We ran DFT (r2SCAN) on the (100) face of orthorhombic sodium lithium iodide Na$_4$LiI$_5$ (No. 71) (6.7 Å film) and found that its ionization energy is 5.69 eV.
We ran DFT (r2SCAN) on a substitutional magnesium impurity at the copper site (site 2 of 3) in tetragonal CoNi$_3$Cu$_4$ intermetallic (No. 99) (1 in 16) and found that its unit-cell parameter a is 3.536 Å, its length of lattice vector c is 7.139 Å, its average bond length at the dopant site (12 nearest neighbors) is 2.563 Å and its change in cell volume per atom is 1.324 %.
We ran DFT-PBEsol on the (110) face of monoclinic Ti$_3$TaNb intermetallic (No. 12) (9.6 Å film) and found that its surface formation energy is 2.25 J/m^2.
We ran r²SCAN+SOC on the (100) face of tetragonal barium copper phosphide BaCu$_2$P$_2$ (No. 139) (7.9 Å film) and found that its calculated VBM–CBM gap is 0.00 eV.